trigonal CuNiSeS (space group P3m1) | r2SCAN | density of states within about 0.4 eV of the Fermi level 0.517 states/eV per atom | energy of mixing from CuNiS2 and CuNiSe2 in the P3m1 structure 8.675 meV/atom
rhombohedral Fe<sub>3</sub>Co<sub>3</sub>O<sub>8</sub> (space group R-3m), neutral Fe<sub>Co</sub> (6-fold site), 28-atom cell | PW91 | density of states within about 0.4 eV of the Fermi level 0.699 states/eV per atom | spin polarisation near the Fermi level -92.72 % | net spin moment of the cell 19 μB | largest spin moment on one atom 2.296 μB
cubic europium monosulfide (space group Fm-3m) | PW91 (remark: doubtful) | density of states within about 0.4 eV of the Fermi level 0.853 states/eV per atom | spin polarisation near the Fermi level 80.52 %
tetragonal V<sub>2</sub>CoNiGe<sub>2</sub> (space group P-4m2) | BLYP (remark: doubtful) | density of states within about 0.4 eV of the Fermi level 0.700 states/eV per atom | spin polarisation near the Fermi level 67.61 %